{"formula": "OsSi", "sg": "Pm-3m", "case": "free-standing 3.95 nm thick (110) film, 19 atomic layers, 300 K, current along [1-10]", "xc": "RPBE on rescaled r²SCAN geometries", "remark": "not checked against measurements", "ballistic conductance normalised to width [G₀/nm]": 19.8, "ballistic conductance per unit area [×10¹⁵ S/m²]": 0.384, "ballistic conductance per unit area normalised by its bulk value": 0.800, "fraction of bulk conductivity at the same constant scattering time": 0.547}
{"formula": "W", "sg": "Im-3m", "case": "free-standing 1.12 nm thick (110) film, 5 atomic layers, with 7 O atoms/nm² adsorbed in an ordered layer on the top face, 300 K, current along [001]", "xc": "r2SCAN", "remark": "not checked against measurements", "ballistic conductance per unit width at E − EF = -0.2 eV [G₀/nm]": 10.7, "ballistic conductance per unit width at E − EF = -0.1 eV [G₀/nm]": 10.9, "ballistic conductance per unit width at E − EF = +0.1 eV [G₀/nm]": 11.6, "ballistic conductance per unit width at E − EF = +0.2 eV [G₀/nm]": 11.5}
{"formula": "TiN", "sg": "Fm-3m, No. 225", "case": "freestanding 1.06 nm (100) film, 5 layers of atoms, upper face decorated with ordered hydrogen adatoms (5.6 nm⁻²), J ∥ [011], T = 300 K", "xc": "PBEsol on rescaled r²SCAN geometries", "remark": "not checked against measurements", "ballistic conductance normalised to width [G₀/nm]": 15.7, "ballistic conductance per unit area [×10¹⁵ S/m²]": 1.16, "ballistic conductance per unit area normalised by its bulk value": 0.912, "fraction of bulk conductivity at the same constant scattering time": 0.813, "ballistic conductance relative to the clean film along the same crystal direction": 0.890}
{"formula": "NiSi", "sg": "Pnma, No. 62", "case": "freestanding 1.28 nm (100) film, 20 atomic planes, both sides ending in Si 0.87 Å above the adjacent Ni plane as cut, ordered O overlayer adsorbed on the upper side at 5.4 atoms nm⁻², current in the [001] direction at 300 K", "xc": "RPBE on rescaled r²SCAN geometries", "remark": "not checked against measurements", "ballistic conductance normalised to width [G₀/nm]": 5.28, "ballistic conductance per unit area [×10¹⁵ S/m²]": 0.315, "ballistic conductance per unit area normalised by its bulk value": 0.643, "fraction of bulk conductivity at the same constant scattering time": 0.340, "ballistic conductance relative to the clean film along the same crystal direction": 0.861}
{"formula": "Os2Al3", "sg": "I4/mmm", "case": "free-standing 0.44 nm thick (110) film, 2 atomic layers, 300 K, current along [1-1-1]", "xc": "r2SCAN", "remark": "not checked against measurements", "ballistic conductance per unit width at E − EF = -0.2 eV [G₀/nm]": 2.70, "ballistic conductance per unit width at E − EF = -0.1 eV [G₀/nm]": 2.79, "ballistic conductance per unit width at E − EF = +0.1 eV [G₀/nm]": 1.84, "ballistic conductance per unit width at E − EF = +0.2 eV [G₀/nm]": 1.55}
{"formula": "Al3Pd2", "sg": "P-3m1, No. 164", "case": "freestanding 1.03 nm (0001) film, [11-20] transport at 300 K, 10 atomic layers, two Al-terminated surfaces with an as-cut outer Al–Pd interlayer distance of 1.02 Å", "xc": "PBEsol + non-self-consistent spin-orbit coupling on rescaled r²SCAN geometries", "remark": "not checked against measurements", "ballistic conductance per unit width at E − EF = -0.2 eV [G₀/nm]": 7.85, "ballistic conductance per unit width at E − EF = -0.1 eV [G₀/nm]": 6.91, "ballistic conductance per unit width at E − EF = +0.1 eV [G₀/nm]": 6.98, "ballistic conductance per unit width at E − EF = +0.2 eV [G₀/nm]": 6.99}
{"formula": "Al2Cu", "sg": "I4/mcm, No. 140", "case": "freestanding 0.99 nm (110) film, [1-1-1] transport at 300 K, 9-atomic-layer slab with two Al-terminated surfaces, each cleaved 1.35 Å above the underlying Al layer, top side carrying an ordered Cl adlayer of 4.9 × 10¹⁴ atoms/cm²", "xc": "r2SCAN", "remark": "not checked against measurements", "ballistic conductance per unit width at E − EF = -0.2 eV [G₀/nm]": 7.22, "ballistic conductance per unit width at E − EF = -0.1 eV [G₀/nm]": 7.24, "ballistic conductance per unit width at E − EF = +0.1 eV [G₀/nm]": 6.28, "ballistic conductance per unit width at E − EF = +0.2 eV [G₀/nm]": 5.97}
{"formula": "AlNb3", "sg": "Pm-3n, No. 223", "case": "freestanding 0.2 nm (100) film, 1-atomic-layer film, top and bottom Al/Nb-terminated, 300 K, current along whichever in-plane ⟨100⟩ axis conducts less", "xc": "r2SCAN", "remark": "not checked against measurements; magnetic here, unlike the bulk, perhaps spuriously; functionals differ widely on its moments; another spin state competes", "ballistic conductance normalised to width [G₀/nm]": 2.09, "ballistic conductance per unit area [×10¹⁵ S/m²]": 0.831, "ballistic conductance per unit area normalised by its bulk value": 0.862, "fraction of bulk conductivity at the same constant scattering time": 2.08, "majority-spin ballistic conductance fraction G_maj/(G_maj + G_min) [%]": 90}
{"formula": "NbAs", "sg": "I41md", "case": "free-standing 0.69 nm thick (100) film, 4 atomic layers, with 2.4 F atoms/nm² adsorbed in an ordered layer on the top face, 300 K, current along [001]", "xc": "PBEsol + non-self-consistent spin-orbit coupling on rescaled r²SCAN geometries", "remark": "not checked against measurements; a slightly lower magnetic state may exist", "ballistic conductance normalised to width [G₀/nm]": 1.91, "ballistic conductance per unit area [×10¹⁵ S/m²]": 0.216, "ballistic conductance per unit area normalised by its bulk value": 10.7, "fraction of bulk conductivity at the same constant scattering time": 9.23}
{"formula": "PtAl2", "sg": "Fm-3m", "case": "free-standing 3.15 nm thick (100) film, 21 atomic layers, both faces Al-terminated, 300 K, current along [001]", "xc": "PBEsol on rescaled r²SCAN geometries", "remark": "not checked against measurements", "ballistic conductance normalised to width [G₀/nm]": 31.6, "ballistic conductance per unit area [×10¹⁵ S/m²]": 0.779, "ballistic conductance per unit area normalised by its bulk value": 0.844, "fraction of bulk conductivity at the same constant scattering time": 0.758}
{"formula": "Mo", "sg": "Im-3m, No. 229", "case": "freestanding 1.18 nm (111) film, 13 layers of atoms, upper face decorated with ordered nitrogen adatoms (5.8 nm⁻²), J ∥ [1-21], T = 300 K", "xc": "PBEsol on rescaled r²SCAN geometries", "remark": "not checked against measurements", "ballistic conductance per unit width at E − EF = -0.2 eV [G₀/nm]": 8.61, "ballistic conductance per unit width at E − EF = -0.1 eV [G₀/nm]": 8.66, "ballistic conductance per unit width at E − EF = +0.1 eV [G₀/nm]": 5.81, "ballistic conductance per unit width at E − EF = +0.2 eV [G₀/nm]": 6.00}
{"formula": "AlPt", "sg": "P2_13, No. 198", "case": "freestanding 1.22 nm (100) film, 10 at. layers, each face Al/Pt-term. and cut 0.92 Å above next Al/Pt layer, ordered N(ads) on top face, 4.2 at./nm², T = 300 K, I ∥ higher-conductance in-plane <100>", "xc": "PBEsol + non-self-consistent spin-orbit coupling on rescaled r²SCAN geometries", "remark": "not checked against measurements", "ballistic conductance normalised to width [G₀/nm]": 3.69, "ballistic conductance per unit area [×10¹⁵ S/m²]": 0.235, "ballistic conductance per unit area normalised by its bulk value": 1.19, "fraction of bulk conductivity at the same constant scattering time": 0.941, "ballistic conductance relative to the clean film along the same crystal direction": 0.793}
{"formula": "Ag", "sg": "Fm-3m, No. 225", "case": "freestanding 1.19 nm (111) film, 5 layers of atoms, upper face decorated with ordered hydrogen adatoms (6.9 nm⁻²), J ∥ [1-21], T = 300 K", "xc": "PBEsol on rescaled r²SCAN geometries", "remark": "not checked against measurements", "ballistic conductance normalised to width [G₀/nm]": 9.46, "ballistic conductance per unit area [×10¹⁵ S/m²]": 0.626, "ballistic conductance per unit area normalised by its bulk value": 0.707, "fraction of bulk conductivity at the same constant scattering time": 0.494, "ballistic conductance relative to the clean film along the same crystal direction": 0.721}
{"formula": "RhSi", "sg": "Pnma, No. 62", "case": "freestanding 1.91 nm (001) film, [100] transport at 300 K, 24 atomic layers, two Si-terminated surfaces with an as-cut outer Si–Rh interlayer distance of 0.93 Å", "xc": "r2SCAN", "remark": "not checked against measurements", "ballistic conductance normalised to width [G₀/nm]": 2.65, "ballistic conductance per unit area [×10¹⁵ S/m²]": 0.107, "ballistic conductance per unit area normalised by its bulk value": 0.917, "fraction of bulk conductivity at the same constant scattering time": 0.832}
{"formula": "AlCu3", "sg": "Pmmn, No. 59", "case": "freestanding 1.26 nm (100) film, 6 atomic planes, setting with b longer than a, at 300 K, conduction along [001]", "xc": "r2SCAN", "remark": "not checked against measurements", "ballistic conductance normalised to width [G₀/nm]": 14.4, "ballistic conductance per unit area [×10¹⁵ S/m²]": 0.889, "ballistic conductance per unit area normalised by its bulk value": 0.942, "fraction of bulk conductivity at the same constant scattering time": 0.837}
{"formula": "TiSi2", "sg": "Fddd, No. 70", "case": "freestanding 0.87 nm (111) film, a < b < c setting, 14 atomic layers, Si-terminated on both faces with the cut 0.28 Å above the next Si layer, ordered H adlayer of 4.4 atoms/nm² on the top face, 300 K, current along [10-1]", "xc": "r2SCAN", "remark": "not checked against measurements", "ballistic conductance per unit width at E − EF = -0.2 eV [G₀/nm]": 4.42, "ballistic conductance per unit width at E − EF = -0.1 eV [G₀/nm]": 4.03, "ballistic conductance per unit width at E − EF = +0.1 eV [G₀/nm]": 3.81, "ballistic conductance per unit width at E − EF = +0.2 eV [G₀/nm]": 3.43}